BeSe$_2$Zn in P3m1, #156, [1$\bar{1}$00]–[0001] shear strain: +4.5% by GW (G0W0@PBE) -> calculated E$_{gap}$ 3.47 eV
epsilon-Cu3Sb in Pmmn by AM05 -> calculated E$_{gap}$ 0.00 eV
Ce$_2$HfO$_6$ in P$\bar{3}$m1, #164 by PBEsol0 -> calculated E$_{gap}$ 4.08 eV
NbSTe in P-6m2 by DFT (LDA) -> calculated E$_{gap}$ 0.00 eV